the (01-11) surface of hexagonal (P-3m1) La2O3, with water at a chemical potential of -1.5 eV from a free molecule's energy at 0 K, lowest termination found by r2SCAN+rVV10 (remark: this method missed its lab check) => surface energy per unit area 0.87 J/m²
(100) surface of rutile (P42/mnm) GeO2, with water at a chemical potential of -1.5 eV from a free molecule's energy at 0 K, lowest termination found by r2SCAN+rVV10 (remark: not checked against measurements) => surface energy per unit area 1.48 J/m², water coverage 0 H2O per nm²
(100) surface of rock salt (Fm-3m) GaN, bare, lowest termination found by r2SCAN+rVV10 (remark: not checked against measurements) => surface energy per unit area 1.40 J/m²